First-principles data

the reaction (CH3)3CNH2* → (CH3)3CNH* + H* on Mo(110) precovered with 2.3 (Cp) per nm², 1.75 nm² cell; harmonic transition-state theory on rev-vdW-DF2 (remark: this method missed its lab check on clean surfaces' barriers; may be too fast, as any rise to the separated fragments isn't counted); log₁₀ of the forward rate constant k_f (s⁻¹) at 200 °C: 7.2; log₁₀ of the forward rate constant k_f (s⁻¹) at 300 °C: 8.2; log₁₀ of the forward rate constant k_f (s⁻¹) at 400 °C: 8.9
surface reaction TiF4(ads) + SiCl3(ads) → TiF3(ads) + SiCl3F(ads) on Si/Ti-terminated Ti5Si3(0001); harmonic transition-state theory on RPBE//rev-vdW-DF2 (remark: the program warned about an electronic state; the barrier may be too low, as DFT didn't follow the whole path; a much lower path may exist); log₁₀(k_1/s⁻¹), forward step, per site with θ = 1 for each adsorbed reactant, T = 200 °C: -1.0; log₁₀(k_1/s⁻¹), forward step, per site with θ = 1 for each adsorbed reactant, T = 300 °C: 1.5; log₁₀(k_1/s⁻¹), forward step, per site with θ = 1 for each adsorbed reactant, T = 400 °C: 3.2; log10 of the reverse rate coefficient in s⁻¹ per surface site at 300 °C, for unit coverages of the reacting species: 4.4
the reaction CHCC* → CH* + C2* on N-terminated ε-TaN(10-11); harmonic transition-state theory on rev-vdW-DF2 (remark: this method missed its lab check on barriers); log₁₀ of the forward rate constant k_f (s⁻¹) at 200 °C: -0.8; log₁₀ of the forward rate constant k_f (s⁻¹) at 300 °C: 1.5; log₁₀ of the forward rate constant k_f (s⁻¹) at 400 °C: 3.0; log10 of the reverse rate coefficient in s⁻¹ per surface site at 300 °C, for unit coverages of the reacting species: -5.0
the reaction AlH(acac)* → Al(acac)* + H* on Al/Cu-terminated θ-CuAl2(101), acac: acetylacetonate; harmonic transition-state theory on RPBE//rev-vdW-DF2; log₁₀ of the forward rate constant k_f (s⁻¹) at 200 °C: 12.9; log₁₀ of the forward rate constant k_f (s⁻¹) at 300 °C: 13.1; log₁₀ of the forward rate constant k_f (s⁻¹) at 400 °C: 13.1; log10 of the reverse rate coefficient in s⁻¹ per surface site at 300 °C, for unit coverages of the reacting species: 13.0
the reaction Ni(dmap)2* → Ni(CH3N(CH3)CH2C(CH3)O)(dmap)* + H* on Al/Ni-terminated NiAl(110) precovered with 4.9 C2H5 per nm², 1.64 nm² cell, dmap: 1-dimethylamino-2-propoxide; harmonic transition-state theory on rev-vdW-DF2 (remark: this method missed its lab check on clean surfaces' barriers; the barrier may be too high, as the path starts above the reactants' lowest state; may be too fast, as any rise to the separated fragments isn't counted); log₁₀ of the forward rate constant k_f (s⁻¹) at 200 °C: 1.5; log₁₀ of the forward rate constant k_f (s⁻¹) at 300 °C: 3.4; log₁₀ of the forward rate constant k_f (s⁻¹) at 400 °C: 4.8; decadic logarithm of the reactive sticking coefficient at 300 °C in the absence of blocking by the layer: -8.0
reaction Ru(CH3)Cp(CO)2* → Ru(CH3)(CO)2* + (Cp)* on Ru(0001) precovered with 6.3 CH3 per nm², 1.59 nm² cell; harmonic transition-state theory on optB88-vdW//rev-vdW-DF2 (remark: the same calculation in rev-vdW-DF2 missed its lab check on clean surfaces' barriers; the layer rearranges into a higher form than its reference, and a lower one may exist; the search may have missed a lower arrangement of the layer; a lower path may have been missed; only an estimate, as no saddle converged; may be too fast, as any rise to the separated fragments isn't counted); log₁₀ of the forward rate constant k_f (s⁻¹) at 200 °C: -5.0; log₁₀ of the forward rate constant k_f (s⁻¹) at 300 °C: -1.7; log₁₀ of the forward rate constant k_f (s⁻¹) at 400 °C: 0.6; decadic logarithm of the reactive sticking coefficient at 300 °C in the absence of blocking by the layer: -9.9
*SiClI → *SiCl + *I on Mo5Si3(110) (Si-terminated); harmonic transition-state theory on r²SCAN+rVV10//rev-vdW-DF2 (remark: the same calculation in rev-vdW-DF2 missed its lab check on barriers); log₁₀ of the forward rate constant k_f (s⁻¹) at 200 °C: 9.0; log₁₀ of the forward rate constant k_f (s⁻¹) at 300 °C: 9.6; log₁₀ of the forward rate constant k_f (s⁻¹) at 400 °C: 10.0; log10 of the reverse rate coefficient in s⁻¹ per surface site at 300 °C, for unit coverages of the reacting species: 3.7
surface reaction HCN(ads) → CH(ads) + N(ads) on ScSi(010) with mixed Sc/Si termination (c < a < b); harmonic transition-state theory on rev-vdW-DF2 (remark: this method missed its lab check on barriers); log₁₀ of the forward rate constant k_f (s⁻¹) at 200 °C: 4.0; log₁₀ of the forward rate constant k_f (s⁻¹) at 300 °C: 5.5; log₁₀ of the forward rate constant k_f (s⁻¹) at 400 °C: 6.5; reactive sticking coefficient at 300 °C (log10): 0.0